According to r²SCAN+rVV10, the etch step (*N)2(*NH)Si(NH2) + HF(g) + NH3(g) → (*N)2(*NH)SiF + NH3(g) + NH3(g) (HF replacing NH2, with NH3 as the proton's relay) on amorphous Si3N4 with 4.3 NH2 and 4.3 NH per nm² (at the Si that starts bonded to N at 1.71, N at 1.71, N at 1.81 and N at 1.85 Å, whose 1.71 Å bond breaks, 1.16 nm² cell) (remark: not checked against measurements; a proton is already shared or passed in the adsorbed state; one patch of a glass that a learned potential made; one site of one small amorphous model; the surface is metastable, as it has a lower form) has a combined adsorption energy E_ads of both molecules in the pre-reaction complex (negative if favourable) of -1.64 eV. According to rev-vdW-DF2//r²SCAN+rVV10, the etch step (*O)SiF3 + HF(g) + MeOH(g) → *OH + CH3OH(g) + SiF4(g) (HF breaking the last Si-O back bond, with MeOH as the proton's relay; once the site has reacted with 2 HF) on α-cristobalite SiO2(101) surface with 4.9 single silanols/nm² (cell area 1.63 nm²) (remark: not checked against measurements) has a combined adsorption energy E_ads of both molecules in the pre-reaction complex (negative if favourable) of -1.26 eV, an E(separated products) − E(separated reactants) of -0.12 eV, a reaction energy ΔE at the most favourable site found (isolated reactants to isolated products) of -0.20 eV, an energy of reaction from infinitely separated reactants to surface-bound products prior to desorption of -1.19 eV and a desorption energy E_des of both gas-phase products of 1.07 eV. According to HSE06-D3(BJ)//r²SCAN+rVV10, the etch step (*Ge)2(*GeH)Ge(OH) + H2O(g) + H2O(g) → (*Ge)(*GeH)Ge(OH)2 + *GeH + H2O(g) (H2O breaking the Ge-Ge back bond, with a second H2O as the proton's relay) on Ge(100)-(2×1), with one H on each dimer atom (1.28 nm² cell) (remark: not checked against measurements) has a combined adsorption energy E_ads of both molecules in the pre-reaction complex (negative if favourable) of -0.92 eV, an E(separated products) − E(separated reactants) of 0.58 eV, an energy of reaction from infinitely separated reactants to surface-bound products prior to desorption of 0.11 eV and a desorption energy E_des of the volatile product of 0.47 eV. At the HSE06-D3(BJ)//r²SCAN+rVV10 with a ωB97M-V cluster correction level, the etch step (*Ge)2(*GeH)Si(OH) + HF(g) + H2O(g) → (*Ge)(*GeH)SiF(OH) + *GeH + H2O(g) (HF breaking the Si-Ge back bond, with H2O as the proton's relay) on Si0.5Ge0.5(100) surface with OH on the Si atom and H on the Ge atom of every dimer, on alternating sides of the dimer row (reacting Si: initial d(Si-O) = 1.66 Å, d(Si-Ge) = 2.39, 2.39, 2.46 Å, 2.39 Å bond broken, 1.22 nm² supercell) (remark: not checked against measurements; one random arrangement of the alloy) shows a combined adsorption energy E_ads of both molecules in the pre-reaction complex (negative if favourable) of -1.14 eV, an E(separated products) − E(separated reactants) of -0.68 eV and an energy of reaction from infinitely separated reactants to surface-bound products prior to desorption of -1.24 eV.